Q: What does PBE0-D3(BJ)/SMD//B3LYP-D4 give for the aqueous cleavage of the Si-C bond of Si(OH)3-CH2SiH3 (a cluster model of SiC or SiCO) by HF (3 further explicit waters, etchant at 1 mol/L, dissociative path) (remark: this method missed its lab check; no saddle was found, so a constrained structure stands in for it)?
A: The Gibbs energy of the third transition state relative to the separated reactants (Si-F forms and 3 H transfers, 25 °C) is 140.0 kJ/mol.

Task: estimate the r2SCAN result for complex of one oxygen vacancy and 2 hydrogen atoms near the a-HfO$_{2}$/a-In$_{2}$O$_{3}$ interface (2.0 Å into the a-HfO$_{2}$ from interface 1) (remark: one site in one model; a lower structure may be missing; the passivant doesn't stay bonded at the defect; binding against interstitial H probably comes from the glass's unlike sites, not an attraction; not checked against measurements).
Answer: binding energy (positive if bound) relative to 2 separate atoms of interstitial H 5.4 Å into the amorphous HfO2 (Fermi level at mid-gap of amorphous In2O3) 0.91 eV

Task: estimate the r²SCAN + Boltzmann transport with electron-phonon scattering result for iridium ditelluride [P-3m1] (remark: this method missed its lab check; without dispersion, so weakly bound layers or chains may lie too far apart).
Answer: phonon-limited resistivity at 295 K (along a) 38.7 μΩ cm, phonon-limited resistivity at 295 K (along c) 80.7 μΩ cm, phonon-limited resistivity at 295 K (from the conductivity's mean over directions) 46.8 μΩ cm and electron mean free path at 295 K, as ρλ over the phonon-limited resistivity 2.99 nm

Q: What does PBE0-D3(BJ)//ωB97X-D3(BJ) give for the gas-phase dissociative ionization e⁻ + SnH2(CF3) → SnH2⁺ (as loosely held pieces) + CF3 + 2 e⁻ (remark: not checked against measurements)?
A: The thermochemical threshold energy at 0 K is 9.37 eV.

Q: What does r²SCAN-D4//ωB97X-D3(BJ) give for gaseous SF2 (name: sulfur difluoride) (remark: not checked against measurements)?
A: The vertical ionization energy is 9.97 eV and the anion vertical detachment energy is 2.93 eV.

Task: estimate the ωB97M-V/SMD//B3LYP-D4 with no outer waters result for the aqueous equilibrium [Ir(NH3)2(H2O)4]³⁺ + NH3 ⇌ [Ir(NH3)3(H2O)3]³⁺ + H2O (remark: this method missed its lab check; the method's mean absolute error on like measurements is 8.1 log units).
Answer: log10 of the binding constant at 25 °C 13.7 and standard Gibbs energy of reaction at 25 °C -78.1 kJ/mol

Task: estimate the scalar-relativistic r²SCAN result for a free pair of neutral lithium and thallium atoms (classical trajectories on the repulsive branch of the lowest potential curve found, at the stated c.m. energy) (remark: not checked against measurements).
Answer: momentum-transfer cross section (at 100 eV) 2.40 Å², momentum-transfer cross section (at 300 eV) 1.27 Å², momentum-transfer cross section (at 1000 eV) 0.563 Å² and momentum-transfer cross section (at 3000 eV) 0.237 Å²

Task: estimate the transition-state theory with Eckart tunneling on PBE0-D3(BJ)//ωB97X-D3(BJ) result for the gas-phase addition WOF4 + HI → W(OH)F4I (remark: not checked against measurements; may be far slower at low pressure).
Answer: log10 of the rate constant in cm³ molecule⁻¹ s⁻¹ (100 °C, high-pressure limit) -24.9, log10 of the rate constant in cm³ molecule⁻¹ s⁻¹ (200 °C, high-pressure limit) -22.5, log10 of the rate constant in cm³ molecule⁻¹ s⁻¹ (300 °C, high-pressure limit) -20.8 and log10 of the rate constant in cm³ molecule⁻¹ s⁻¹ (400 °C, high-pressure limit) -19.6